DFT results

Crystal & Symmetry & System & Theory & Remark & Calculated smallest direct gap [eV] & lab value \\
\hline
CdPtSn$_2$O$_6$ & Cmmm & at 3 gigapascals & hybrid DFT (HSE06) & doubtful & 1.623 & - \\
2H-SiC & - & (11$\bar{2}$0) in-plane biaxial strain of +1.5% & WC & - & 3.870 & unstrained SiC (cubic, F-43m): smallest direct gap = 6.0 eV (300 K) \\